{"compound": "ferroelectric LiTaO3", "space_group": "R3c", "system": "(11-20) facet, 5.2 Å film", "method": "GGA-PBE", "surface energy per unit area [J m-2]": 0.93}
{"compound": "cubic ordered Si0.5Sn0.5", "space_group": "Fm-3m", "method": "GGA-PBE", "bulk modulus [GPa]": 67}
{"compound": "trigonal ordered NbS0.5Se1.5", "space_group": "P3m1", "system": "N on the S site (NS), 1 in 4", "method": "PBE+D3(BJ)", "cell length a [Å]": 3.380, "cell parameter along the c axis [Å]": 12.37, "average distance from the dopant site to its 3 nearest neighbors [Å]": 2.022, "relative change in mean atomic volume [%]": -1.181}
{"compound": "WTeMoO9", "space_group": "P3m1", "method": "GGA-PBEsol", "ΔHf [eV/atom]": -1.67}
{"compound": "trigonal Pt2Al3", "space_group": "P-3m1", "system": "(10-10) facet, 10.9 Å film", "method": "GGA-PBE", "remark": "doubtful: it includes the strain energy of another functional's geometry", "surface energy per unit area [J m-2]": 1.83}
{"compound": "tetragonal NbSe4", "space_group": "P4/mcc", "method": "PW91", "electronic DOS in a window of about ±0.4 eV centered on the Fermi energy [states/eV per atom]": 0.275}
{"compound": "monoclinic ordered W0.5Mo0.5S1.25Se0.75", "space_group": "Cm", "method": "PET-MAD-S 1.6+D3(BJ) (machine-learned potential)", "volume [Å³/atom]": 18.9}
{"compound": "rutile MnF2", "space_group": "P42/mnm", "system": "(001) surface, 5.0 Å film", "method": "PBEsol+U", "remark": "not the ground state", "largest local magnetic moment (spin contribution) [μB]": 4.775}
{"compound": "rhombohedral PdZn", "space_group": "R-3m", "system": "neutral Zn vacancy defect (VZn), 32-atom cell, Pd-rich", "method": "PET-OMAD-S (machine-learned potential)", "defect formation enthalpy ΔHf [eV]": 0.64}
{"compound": "ordered HfSe1.5S0.5", "system": "sheet", "method": "HSEsol", "theoretical band gap [eV]": 1.18}
{"compound": "orthorhombic CuCoTiO4", "space_group": "Imma", "system": "neutral O vacancy defect (VO) (next to 2 Co, 1 Cu and 1 Ti), 28-atom cell, from the pure elements", "method": "GGA-PBE", "remark": "doubtful: it includes the strain energy of another functional's geometry", "defect formation enthalpy ΔHf [eV]": 3.34}
{"compound": "chalcopyrite CuGaSe2", "space_group": "I-42d", "system": "(110) surface, 5.9 Å film", "method": "GGA-PBEsol", "electron affinity (EA) [eV]": 4.76, "lab value": "CuGaSe2 (I-42d): electron affinity 4 eV"}
{"compound": "cristobalite-type BPO4", "space_group": "I-4", "system": "neutral O vacancy defect (VO), 30-atom cell, from the pure elements", "method": "MACE-MPA-0 (machine-learned potential)", "defect formation enthalpy ΔHf [eV]": 4.88}
{"compound": "TiMoSi", "space_group": "Ima2", "system": "Al substituting for Si, 1 in 8", "method": "GGA-PBE", "ΔE_sub [eV]": 1.25}
{"compound": "tetragonal LuTaO4", "space_group": "I41/amd", "method": "GGA-PBEsol", "ΔHf [eV/atom]": -3.16}
{"compound": "trigonal Pd2AgSn2", "space_group": "P3m1", "method": "PET-OMat-S (machine-learned potential)", "G_VRH [GPa]": 25.95, "VRH-averaged elastic modulus E [GPa]": 71.44, "C11 [GPa]": 135.3, "C12 [GPa]": 86.43, "C13 [GPa]": 70.18, "C33 [GPa]": 143.4}